Calculated properties

SevenNet-l3i5 (machine-learned potential) gives Pb2SnGe2Si (Cm, No. 8) (remark: doubtful: it relaxed to a cell whose proportions differ from the given one's by over 8%) a Hill shear modulus of 10.71 GPa, an E_VRH of 29.91 GPa, a Γ-point frequency of the computational cell's topmost phonon branch of 341.3 1/cm, an energy of mixing ΔE_mix (reference states: SnGe4Si and SnPb4Si, both in space group Cm) of 34.03 meV atom⁻¹, a ν (Hill average) of 0.396 and a speed of sound (longitudinal, polycrystalline) of 3.136 km/s.
PET-OMat-S (machine-learned potential) predicts that Ga5Co2Ba (Immm, No. 71) has a Hill shear modulus of 34.26 GPa, an E_VRH of 83.59 GPa, a ν (Hill average) of 0.220, a speed of sound (longitudinal, polycrystalline) of 3.821 km/s, a polycrystalline transverse sound velocity of 2.290 km/s and a Debye characteristic temperature from elastic data of 281.8 K.
MACE-MPA-0 (machine-learned potential) gives Sn10Au4Ni (R-3m, No. 166) a Hill shear modulus of 11.94 GPa, an E_VRH of 33.88 GPa, a C11 of 86.86 GPa, a C12 of 59.81 GPa, a C13 of 65.04 GPa and a C33 of 75.25 GPa.
MACE-MPA-0 (machine-learned potential) gives NbHfVC3 (P3m1, No. 156) a Hill shear modulus of 175.8 GPa, an E_VRH of 438.5 GPa, a C11 of 514.0 GPa, a C12 of 160.8 GPa, a C13 of 193.9 GPa and a C33 of 474.1 GPa.
PET-OMat-S (machine-learned potential) gives Sc6GeS5 (C2/m, No. 12) a Hill shear modulus of 52.02 GPa, an E_VRH of 131.8 GPa, a ν (Hill average) of 0.267, a speed of sound (longitudinal, polycrystalline) of 6.577 km/s, a polycrystalline transverse sound velocity of 3.709 km/s and a Debye characteristic temperature from elastic data of 465.3 K.
MACE-MPA-0 (machine-learned potential) gives Cu3Co7 (P-6m2, No. 187) a Hill shear modulus of 71.04 GPa, an E_VRH of 187.4 GPa, a C11 of 294.2 GPa, a C12 of 159.5 GPa, a C13 of 84.68 GPa and a C33 of 310.9 GPa.
PET-OMat-S (machine-learned potential) predicts that RuRhNi2 (I-4m2) has a Hill shear modulus of 107.5 GPa, an E_VRH of 280.8 GPa, a C11 of 315.6 GPa, a C12 of 210.8 GPa, a C13 of 187.2 GPa and a C33 of 366.0 GPa.
PET-OMat-S (machine-learned potential) gives Ti4CoZn3 (P4/mmm) a Hill shear modulus of 32.74 GPa, an E_VRH of 90.01 GPa, a C11 of 146.1 GPa, a C12 of 103.4 GPa, a C13 of 112.0 GPa and a C33 of 130.9 GPa.
MACE-MPA-0 (machine-learned potential) predicts that PtCoNiCu3 (Cm) has a Hill shear modulus of 60.59 GPa, an E_VRH of 162.4 GPa, a Γ-point frequency of the computational cell's topmost phonon branch of 236.6 1/cm, an energy of mixing ΔE_mix (reference states: PtNi2Cu3 and PtCo2Cu3, both in space group Amm2) of 2.600 meV atom⁻¹, a ν (Hill average) of 0.340 and a speed of sound (longitudinal, polycrystalline) of 4.721 km/s.
PET-OMat-S (machine-learned potential) gives Co2Al (Cmmm) a Hill shear modulus of 77.53 GPa, an E_VRH of 201.9 GPa, a ν (Hill average) of 0.302, a speed of sound (longitudinal, polycrystalline) of 6.244 km/s, a polycrystalline transverse sound velocity of 3.326 km/s and a Debye characteristic temperature from elastic data of 491.0 K.
MACE-MPA-0 (machine-learned potential) predicts that antiperovskite SnBa3O has a Hill shear modulus of 24.14 GPa, an E_VRH of 60.40 GPa, a C11 of 73.85 GPa, a C12 of 23.67 GPa, a C44 of 23.53 GPa and a ν (Hill average) of 0.251.
DFT (PBEsol) predicts that Cd2PbGeP4 (I-4) has a Hill shear modulus of 30.55 GPa, an E_VRH of 79.31 GPa, a Γ-point frequency of the computational cell's topmost phonon branch of 355.9 1/cm, an energy of mixing ΔE_mix (reference states: CdGeP2 and CdPbP2, both in space group I-42d) of 4.973 meV atom⁻¹, a ν (Hill average) of 0.298 and a speed of sound (longitudinal, polycrystalline) of 4.440 km/s.
PET-OMAD-S (machine-learned potential) predicts that Ti3Hf4CN6 (R3m, No. 160) has a Hill shear modulus of 161.3 GPa, an E_VRH of 399.2 GPa, a C11 of 457.5 GPa, a C12 of 136.7 GPa, a C13 of 168.8 GPa and a C33 of 421.5 GPa.
MACE-MPA-0 (machine-learned potential) predicts that Ga11ScGe6O30 (P1, No. 1) has a Hill shear modulus of 57.20 GPa, an E_VRH of 151.4 GPa, a Γ-point frequency of the computational cell's topmost phonon branch of 818.1 1/cm, an energy of mixing ΔE_mix (reference states: Sc2GeO5 and Ga2GeO5, both in space group C2/c) of 7.671 meV atom⁻¹, a ν (Hill average) of 0.324 and a speed of sound (longitudinal, polycrystalline) of 6.517 km/s.
PET-OMAD-S (machine-learned potential) gives GaCuZnBeSe4 (I-4, No. 82) a Hill shear modulus of 33.33 GPa, an E_VRH of 85.95 GPa, a Γ-point frequency of the computational cell's topmost phonon branch of 477.4 1/cm, an energy of mixing ΔE_mix (reference states: Be2CuGaSe4 and Zn2CuGaSe4, both in space group I-42m) of -1.839 meV atom⁻¹, a ν (Hill average) of 0.289 and a speed of sound (longitudinal, polycrystalline) of 4.594 km/s.
MACE-MPA-0 (machine-learned potential) gives BaLaPSe (R3m) a Hill shear modulus of 30.97 GPa, an E_VRH of 77.82 GPa, a C11 of 93.87 GPa, a C12 of 32.25 GPa, a C13 of 35.92 GPa and a C33 of 83.89 GPa.
MACE-MPA-0 (machine-learned potential) predicts that Y3GaSe2 (Immm) has a Hill shear modulus of 43.10 GPa, an E_VRH of 106.8 GPa, a ν (Hill average) of 0.239, a speed of sound (longitudinal, polycrystalline) of 4.766 km/s, a polycrystalline transverse sound velocity of 2.791 km/s and a Debye characteristic temperature from elastic data of 316.2 K.
MACE-MPA-0 (machine-learned potential) gives TiInTl2Cl6 (R-3, No. 148) a Hill shear modulus of 4.67 GPa, an E_VRH of 12.82 GPa, a C11 of 24.94 GPa, a C12 of 15.05 GPa, a C13 of 12.74 GPa and a C33 of 21.23 GPa.
EAM (force field) predicts that CuPdZrMg (F-43m, No. 216) has a Hill shear modulus of 34.85 GPa, an E_VRH of 94.91 GPa, a C11 of 134.1 GPa, a C12 of 104.6 GPa, a C44 of 61.22 GPa and a ν (Hill average) of 0.362.
PET-OMat-S (machine-learned potential) gives Zr5RhZn4 (P4/mmm) a Hill shear modulus of 32.81 GPa, an E_VRH of 89.67 GPa, a C11 of 139.7 GPa, a C12 of 104.5 GPa, a C13 of 95.18 GPa and a C33 of 138.6 GPa.
EAM (force field) gives PdMoTa2 (P4/mmm, No. 123) a Hill shear modulus of 64.23 GPa, an E_VRH of 175.1 GPa, a C11 of 266.2 GPa, a C12 of 182.0 GPa, a C13 of 191.4 GPa and a C33 of 260.6 GPa.
DFT (PBEsol) predicts that MnPbAg2Cl6 (R-3, No. 148) has a Hill shear modulus of 8.48 GPa, an E_VRH of 23.41 GPa, a C11 of 50.77 GPa, a C12 of 29.89 GPa, a C13 of 25.51 GPa and a C33 of 37.03 GPa.
MACE-MPA-0 (machine-learned potential) gives Pt2Co3NiCu6 (Cm) a Hill shear modulus of 60.87 GPa, an E_VRH of 163.2 GPa, a Γ-point frequency of the computational cell's topmost phonon branch of 234.8 1/cm, an energy of mixing ΔE_mix (reference states: PtNi2Cu3 and PtCo2Cu3, both in space group Amm2) of -0.270 meV atom⁻¹, a ν (Hill average) of 0.341 and a speed of sound (longitudinal, polycrystalline) of 4.744 km/s.
MACE-MPA-0 (machine-learned potential) gives AlZnNO (Pca21, No. 29) a Hill shear modulus of 74.13 GPa, an E_VRH of 191.8 GPa, a ν (Hill average) of 0.294, a speed of sound (longitudinal, polycrystalline) of 7.536 km/s, a polycrystalline transverse sound velocity of 4.071 km/s and a Debye characteristic temperature from elastic data of 601.8 K.